We ran r2SCAN+rVV10 on the reaction Si-C + CH3OH → Si-OCH3 + H-C of one molecule with one Si-C bond in bridged organosilica glass (SiCOH) with 25% CH2 and 75% O bridges (simulated as Si32C16O48H32) (transition state for one representative 1.86 Å Si–C bond, attacked Si coordinated by 2 O and 2 C, leaving C by 2 H and 2 Si at 108°, 110° and 118° to that bond) (remark: the glass is a bond-switching model) and found that its imag. freq. (rest of host fixed) is 958 1/cm, its Si–C distance (attacked atom to leaving atom) is 2.30 Å, its Si–O distance (attacked atom to the molecule's O) is 1.90 Å, its internuclear distance r from the transferred H to the O of the attacking molecule is 1.27 Å and its distance d(C–H) between the leaving and transferred atoms is 1.31 Å.
When the reaction Se-Se + HF → Se-F + H-Se of one molecule with one Se-Se bond in a-As2Se3 (at one 2.35 Å bond picked for a low transition state, with the attacked Se bonded to 1 Se and 1 As, and the leaving Se to 1 Se and 1 As at an angle of 92° to the bond, at the transition state) is calculated with r2SCAN+rVV10 (remark: a learned potential made the glass; other bonds change too; the highest of 2 saddles; the attacked bond doesn't fully break; a higher saddle may lie on the way), the imag. freq. (rest of host fixed) is 26 1/cm, the d(Se_attacked–Se_leaving) is 2.43 Å, the Se–F distance (attacked atom to the molecule's F) is 2.44 Å, the internuclear distance r from the transferred H to the F of the attacking molecule is 5.06 Å and the distance d(Se–H) between the leaving and transferred atoms is 1.48 Å.
We ran r2SCAN+rVV10 on the reaction P-O + CH3OH → P-OCH3 + H-O of one molecule with one P-O bond in BPSG with an atomic ratio B:P:Si = 3:2:14 (modeled as Si28B6P4O75) (transition state of attack on P bonded to 4 O at one representative 1.59 Å bond, leaving O bonded to 1 P and 1 Si, 129° bond angle at that O) (remark: the glass is a bond-switching model; other bonds change too; the highest of 3 saddles; the H passes by way of another atom; a higher saddle may lie on the way) and found that its imag. freq. (rest of host fixed) is 197 1/cm, its P–O distance (attacked atom to leaving atom) is 2.36 Å, its P–O distance (attacked atom to the molecule's O) is 1.56 Å, its internuclear distance r from the transferred H to the O of the attacking molecule is 3.27 Å and its distance d(O–H) between the leaving and transferred atoms is 1.55 Å.
When the reaction Ge-Se + H2 → Ge-H + H-Se of one molecule with one Ge-Se bond in a-GeSe (at one 2.48 Å bond picked for a low transition state, with the attacked Ge bonded to 2 Se and 2 Ge, and the leaving Se to 2 Ge at an angle of 86° to the bond, at the transition state) is calculated with r2SCAN+rVV10 (remark: a learned potential made the glass), the imag. freq. (rest of host fixed) is 146 1/cm, the Ge–Se distance (attacked atom to leaving atom) is 4.27 Å, the interatomic distance from the attacked Ge center to the attacking H of the reacting molecule is 1.96 Å, the distance between the attacking H of the molecule and the transferred H is 0.82 Å and the distance d(Se–H) between the leaving and transferred atoms is 2.13 Å.
We ran r2SCAN+rVV10 on the reaction Si-C + CH3OH → Si-OCH3 + H-C of one molecule with one Si-C bond in H-containing amorphous SiOCN (11 at.% H, simulated as Si40O40N18C10H14) (at one 1.98 Å bond picked for a low transition state and for a low product, with the attacked Si bonded to 2 O, 1 N and 1 C, and the leaving C to 2 H and 2 Si at angles of 97°, 109° and 140° to the bond, at the transition state) (remark: the glass is a bond-switching model) and found that its imag. freq. (rest of host fixed) is 141 1/cm, its Si–C distance (attacked atom to leaving atom) is 2.40 Å, its Si–O distance (attacked atom to the molecule's O) is 1.84 Å, its internuclear distance r from the transferred H to the O of the attacking molecule is 1.00 Å and its distance d(C–H) between the leaving and transferred atoms is 2.01 Å.